First-principles data

KH4F5 (space group I41/a), holes by r²SCAN + SOC (remark: The holes are so heavy that they may hop rather than move in bands, which the calculation assumes) -> Seebeck coefficient at room temperature and a carrier concentration of 1e+18 cm⁻³ 865 uV/K, Seebeck coefficient at room temperature and a carrier concentration of 1e+19 cm⁻³ 667 uV/K, Seebeck coefficient at room temperature and a carrier concentration of 1e+20 cm⁻³ 468 uV/K, Seebeck coefficient at room temperature and a carrier concentration of 1e+21 cm⁻³ 270 uV/K
orthorhombic BaAl2O4 (space group Ama2), free carriers (electrons) by r²SCAN + SOC -> Seebeck coefficient at room temperature and a carrier concentration of 1e+18 cm⁻³ -396 uV/K, Seebeck coefficient at room temperature and a carrier concentration of 1e+19 cm⁻³ -206 uV/K, Seebeck coefficient at room temperature and a carrier concentration of 1e+20 cm⁻³ -65 uV/K
monoclinic AgZnGaS3 (space group Cm), free carriers (electrons) by HSE06 + SOC -> Seebeck coefficient at room temperature and a carrier concentration of 1e+18 cm⁻³ -290 uV/K, Seebeck coefficient at room temperature and a carrier concentration of 1e+19 cm⁻³ -119 uV/K, Seebeck coefficient at room temperature and a carrier concentration of 1e+20 cm⁻³ -32 uV/K
monoclinic Ga2S3 (space group Cc), holes by r²SCAN + SOC -> Seebeck coefficient at room temperature and a carrier concentration of 1e+18 cm⁻³ 617 uV/K, Seebeck coefficient at room temperature and a carrier concentration of 1e+19 cm⁻³ 419 uV/K, Seebeck coefficient at room temperature and a carrier concentration of 1e+20 cm⁻³ 227 uV/K, Seebeck coefficient at room temperature and a carrier concentration of 1e+21 cm⁻³ 77 uV/K
orthorhombic AgHfF5 (space group Immm), valence-band holes by HSE06 + SOC -> Seebeck coefficient at room temperature and a carrier concentration of 1e+18 cm⁻³ 753 uV/K, Seebeck coefficient at room temperature and a carrier concentration of 1e+19 cm⁻³ 555 uV/K, Seebeck coefficient at room temperature and a carrier concentration of 1e+20 cm⁻³ 358 uV/K, Seebeck coefficient at room temperature and a carrier concentration of 1e+21 cm⁻³ 168 uV/K
orthorhombic SrCdGe (space group Pnma), valence-band holes by HSE06 + SOC -> Seebeck coefficient at room temperature and a carrier concentration of 1e+18 cm⁻³ -28 uV/K, Seebeck coefficient at room temperature and a carrier concentration of 1e+19 cm⁻³ -26 uV/K, Seebeck coefficient at room temperature and a carrier concentration of 1e+20 cm⁻³ -1 uV/K, Seebeck coefficient at room temperature and a carrier concentration of 1e+21 cm⁻³ 18 uV/K
triclinic C16H14CdN6S4 (space group P-1), free carriers (electrons) by HSE06 + SOC (remark: The electrons are so heavy that they may hop rather than move in bands, which the calculation assumes) -> Seebeck coefficient at room temperature and a carrier concentration of 1e+18 cm⁻³ -702 uV/K, Seebeck coefficient at room temperature and a carrier concentration of 1e+19 cm⁻³ -503 uV/K, Seebeck coefficient at room temperature and a carrier concentration of 1e+20 cm⁻³ -304 uV/K, Seebeck coefficient at room temperature and a carrier concentration of 1e+21 cm⁻³ -90 uV/K
GaAlO3 (space group Pna21), electrons by HSE06 + SOC -> Seebeck coefficient at room temperature and a carrier concentration of 1e+18 cm⁻³ -357 uV/K, Seebeck coefficient at room temperature and a carrier concentration of 1e+19 cm⁻³ -171 uV/K, Seebeck coefficient at room temperature and a carrier concentration of 1e+20 cm⁻³ -49 uV/K
tetragonal Zn2SiSe4 (space group I-42m), free carriers (electrons) by HSE06 + SOC -> Seebeck coefficient at room temperature and a carrier concentration of 1e+18 cm⁻³ -305 uV/K, Seebeck coefficient at room temperature and a carrier concentration of 1e+19 cm⁻³ -129 uV/K, Seebeck coefficient at room temperature and a carrier concentration of 1e+20 cm⁻³ -35 uV/K
monoclinic Ga2Ge2O7 (space group P21/c), free carriers (electrons) by HSE06 + SOC -> Seebeck coefficient at room temperature and a carrier concentration of 1e+18 cm⁻³ -348 uV/K, Seebeck coefficient at room temperature and a carrier concentration of 1e+19 cm⁻³ -164 uV/K, Seebeck coefficient at room temperature and a carrier concentration of 1e+20 cm⁻³ -46 uV/K
tetragonal K2ScSi4O10F (space group I4/m), valence-band holes by r²SCAN + SOC -> Seebeck coefficient at room temperature and a carrier concentration of 1e+18 cm⁻³ 684 uV/K, Seebeck coefficient at room temperature and a carrier concentration of 1e+19 cm⁻³ 486 uV/K, Seebeck coefficient at room temperature and a carrier concentration of 1e+20 cm⁻³ 288 uV/K, Seebeck coefficient at room temperature and a carrier concentration of 1e+21 cm⁻³ 99 uV/K
orthorhombic ordered Hg0.25Cd0.75S (space group Pmn21), free carriers (electrons) by HSE06 + SOC -> Seebeck coefficient at room temperature and a carrier concentration of 1e+18 cm⁻³ -256 uV/K, Seebeck coefficient at room temperature and a carrier concentration of 1e+19 cm⁻³ -95 uV/K, Seebeck coefficient at room temperature and a carrier concentration of 1e+20 cm⁻³ -25 uV/K
trigonal Ba3Bi2TeO9 (space group P-3c1), valence-band holes by r²SCAN + SOC -> Seebeck coefficient at room temperature and a carrier concentration of 1e+18 cm⁻³ 650 uV/K, Seebeck coefficient at room temperature and a carrier concentration of 1e+19 cm⁻³ 452 uV/K, Seebeck coefficient at room temperature and a carrier concentration of 1e+20 cm⁻³ 253 uV/K, Seebeck coefficient at room temperature and a carrier concentration of 1e+21 cm⁻³ 58 uV/K
monoclinic MgZn2(AsO4)2 (space group P21/c), free carriers (electrons) by HSE06 + SOC -> Seebeck coefficient at room temperature and a carrier concentration of 1e+18 cm⁻³ -373 uV/K, Seebeck coefficient at room temperature and a carrier concentration of 1e+19 cm⁻³ -186 uV/K, Seebeck coefficient at room temperature and a carrier concentration of 1e+20 cm⁻³ -55 uV/K
triclinic Bi4Nb2O11 (space group P-1), free carriers (electrons) by HSE06 + SOC -> Seebeck coefficient at room temperature and a carrier concentration of 1e+18 cm⁻³ -631 uV/K, Seebeck coefficient at room temperature and a carrier concentration of 1e+19 cm⁻³ -433 uV/K, Seebeck coefficient at room temperature and a carrier concentration of 1e+20 cm⁻³ -236 uV/K, Seebeck coefficient at room temperature and a carrier concentration of 1e+21 cm⁻³ -52 uV/K
cubic TmP (space group Fm-3m), free carriers (electrons) by r²SCAN + SOC (remark: The undoped crystal's own electrons and holes change the coefficient by 10 μV/K or more up to 10²⁰ per cm³ at 300 K, up to 10²¹ at 600 K and up to 10²¹ at 900 K, and the second set's often at heavier doping and lower temperature too. Those values hang on the overlap, and on giving electrons and holes the same relaxation time. r2SCAN can close a real gap. In the DFT code and without spin-orbit coupling, HSE06 gives these bands no gap) -> Seebeck coefficient at room temperature and a carrier concentration of 1e+18 cm⁻³ -5 uV/K, Seebeck coefficient at room temperature and a carrier concentration of 1e+19 cm⁻³ -5 uV/K, Seebeck coefficient at room temperature and a carrier concentration of 1e+20 cm⁻³ -6 uV/K, Seebeck coefficient at room temperature and a carrier concentration of 1e+21 cm⁻³ -13 uV/K
antifluorite Mg2Ge (space group Fm-3m), free carriers (electrons) by HSE06 + SOC -> Seebeck coefficient at room temperature and a carrier concentration of 1e+18 cm⁻³ -417 uV/K, Seebeck coefficient at room temperature and a carrier concentration of 1e+19 cm⁻³ -226 uV/K, Seebeck coefficient at room temperature and a carrier concentration of 1e+20 cm⁻³ -81 uV/K, Seebeck coefficient at room temperature and a carrier concentration of 1e+21 cm⁻³ -31 uV/K
stannite CuZn2GaSe4, free carriers (electrons) by HSE06 + SOC -> Seebeck coefficient at room temperature and a carrier concentration of 1e+18 cm⁻³ -234 uV/K, Seebeck coefficient at room temperature and a carrier concentration of 1e+19 cm⁻³ -82 uV/K, Seebeck coefficient at room temperature and a carrier concentration of 1e+20 cm⁻³ -22 uV/K
monoclinic Cu2CdSnSe2S2 (space group C2), free carriers (electrons) by HSE06 + SOC -> Seebeck coefficient at room temperature and a carrier concentration of 1e+18 cm⁻³ -225 uV/K, Seebeck coefficient at room temperature and a carrier concentration of 1e+19 cm⁻³ -80 uV/K, Seebeck coefficient at room temperature and a carrier concentration of 1e+20 cm⁻³ -24 uV/K
triclinic In2O(PO4) (space group P-1), valence-band holes by HSE06 + SOC -> Seebeck coefficient at room temperature and a carrier concentration of 1e+18 cm⁻³ 695 uV/K, Seebeck coefficient at room temperature and a carrier concentration of 1e+19 cm⁻³ 497 uV/K, Seebeck coefficient at room temperature and a carrier concentration of 1e+20 cm⁻³ 300 uV/K, Seebeck coefficient at room temperature and a carrier concentration of 1e+21 cm⁻³ 111 uV/K
rock-salt SnTe (space group Fm-3m), free carriers (electrons) by HSE06 + SOC -> Seebeck coefficient at room temperature and a carrier concentration of 1e+18 cm⁻³ -119 uV/K, Seebeck coefficient at room temperature and a carrier concentration of 1e+19 cm⁻³ -182 uV/K, Seebeck coefficient at room temperature and a carrier concentration of 1e+20 cm⁻³ -101 uV/K, Seebeck coefficient at room temperature and a carrier concentration of 1e+21 cm⁻³ -52 uV/K
orthorhombic Ga2SnO4 (space group Ama2), valence-band holes by r²SCAN + SOC -> Seebeck coefficient at room temperature and a carrier concentration of 1e+18 cm⁻³ 731 uV/K, Seebeck coefficient at room temperature and a carrier concentration of 1e+19 cm⁻³ 533 uV/K, Seebeck coefficient at room temperature and a carrier concentration of 1e+20 cm⁻³ 335 uV/K, Seebeck coefficient at room temperature and a carrier concentration of 1e+21 cm⁻³ 142 uV/K
monoclinic AgPb2Br5 (space group C2/c), valence-band holes by HSE06 + SOC -> Seebeck coefficient at room temperature and a carrier concentration of 1e+18 cm⁻³ 550 uV/K, Seebeck coefficient at room temperature and a carrier concentration of 1e+19 cm⁻³ 352 uV/K, Seebeck coefficient at room temperature and a carrier concentration of 1e+20 cm⁻³ 158 uV/K, Seebeck coefficient at room temperature and a carrier concentration of 1e+21 cm⁻³ 28 uV/K
SbTeSe (space group C2/m), electrons by HSE06 + SOC -> Seebeck coefficient at room temperature and a carrier concentration of 1e+18 cm⁻³ -341 uV/K, Seebeck coefficient at room temperature and a carrier concentration of 1e+19 cm⁻³ -170 uV/K, Seebeck coefficient at room temperature and a carrier concentration of 1e+20 cm⁻³ -62 uV/K, Seebeck coefficient at room temperature and a carrier concentration of 1e+21 cm⁻³ -33 uV/K
NaAsS2 (space group P21/c), electrons by r²SCAN + SOC -> Seebeck coefficient at room temperature and a carrier concentration of 1e+18 cm⁻³ -486 uV/K, Seebeck coefficient at room temperature and a carrier concentration of 1e+19 cm⁻³ -291 uV/K, Seebeck coefficient at room temperature and a carrier concentration of 1e+20 cm⁻³ -125 uV/K, Seebeck coefficient at room temperature and a carrier concentration of 1e+21 cm⁻³ -29 uV/K
hexagonal TiS (space group P-6m2), valence-band holes by r²SCAN + SOC (remark: The undoped crystal's own electrons and holes change the coefficient by 10 μV/K or more up to 10²⁰ per cm³ at 300 K, up to 10²¹ at 600 K and up to 10²¹ at 900 K, and the second set's often at heavier doping and lower temperature too. Those values hang on the overlap, and on giving electrons and holes the same relaxation time. r2SCAN can close a real gap. HSE06 gives these bands no gap) -> Seebeck coefficient at room temperature and a carrier concentration of 1e+18 cm⁻³ 12 uV/K, Seebeck coefficient at room temperature and a carrier concentration of 1e+19 cm⁻³ 12 uV/K, Seebeck coefficient at room temperature and a carrier concentration of 1e+20 cm⁻³ 14 uV/K, Seebeck coefficient at room temperature and a carrier concentration of 1e+21 cm⁻³ 32 uV/K
4H-AlN, valence-band holes by r²SCAN + SOC -> Seebeck coefficient at room temperature and a carrier concentration of 1e+18 cm⁻³ 591 uV/K, Seebeck coefficient at room temperature and a carrier concentration of 1e+19 cm⁻³ 395 uV/K, Seebeck coefficient at room temperature and a carrier concentration of 1e+20 cm⁻³ 214 uV/K, Seebeck coefficient at room temperature and a carrier concentration of 1e+21 cm⁻³ 112 uV/K
brannerite-type MgV2O6 (space group C2/m), free carriers (electrons) by r²SCAN + SOC -> Seebeck coefficient at room temperature and a carrier concentration of 1e+18 cm⁻³ -778 uV/K, Seebeck coefficient at room temperature and a carrier concentration of 1e+19 cm⁻³ -579 uV/K, Seebeck coefficient at room temperature and a carrier concentration of 1e+20 cm⁻³ -382 uV/K, Seebeck coefficient at room temperature and a carrier concentration of 1e+21 cm⁻³ -189 uV/K
monoclinic Ag2BiScS4 (space group P2/m), free carriers (electrons) by r²SCAN + SOC (remark: The undoped crystal's own electrons and holes change the coefficient by 10 μV/K or more up to 10¹⁸ per cm³ at 900 K, and the second set's often at heavier doping and lower temperature too. Those values hang on the gap, and on giving electrons and holes the same relaxation time. r2SCAN usually makes a gap too narrow. HSE06 gives these bands a gap of 1.15 eV) -> Seebeck coefficient at room temperature and a carrier concentration of 1e+18 cm⁻³ -467 uV/K, Seebeck coefficient at room temperature and a carrier concentration of 1e+19 cm⁻³ -280 uV/K, Seebeck coefficient at room temperature and a carrier concentration of 1e+20 cm⁻³ -149 uV/K, Seebeck coefficient at room temperature and a carrier concentration of 1e+21 cm⁻³ -61 uV/K
tetragonal Ag4HfTe4 (space group I-42m), valence-band holes by HSE06 + SOC -> Seebeck coefficient at room temperature and a carrier concentration of 1e+18 cm⁻³ 502 uV/K, Seebeck coefficient at room temperature and a carrier concentration of 1e+19 cm⁻³ 308 uV/K, Seebeck coefficient at room temperature and a carrier concentration of 1e+20 cm⁻³ 143 uV/K, Seebeck coefficient at room temperature and a carrier concentration of 1e+21 cm⁻³ 54 uV/K
monoclinic Mg3Nb2O8 (space group C2/m), valence-band holes by HSE06 + SOC -> Seebeck coefficient at room temperature and a carrier concentration of 1e+18 cm⁻³ 751 uV/K, Seebeck coefficient at room temperature and a carrier concentration of 1e+19 cm⁻³ 552 uV/K, Seebeck coefficient at room temperature and a carrier concentration of 1e+20 cm⁻³ 355 uV/K, Seebeck coefficient at room temperature and a carrier concentration of 1e+21 cm⁻³ 162 uV/K
orthorhombic LiInGeO4 (space group Pnma), free carriers (electrons) by r²SCAN + SOC -> Seebeck coefficient at room temperature and a carrier concentration of 1e+18 cm⁻³ -356 uV/K, Seebeck coefficient at room temperature and a carrier concentration of 1e+19 cm⁻³ -171 uV/K, Seebeck coefficient at room temperature and a carrier concentration of 1e+20 cm⁻³ -48 uV/K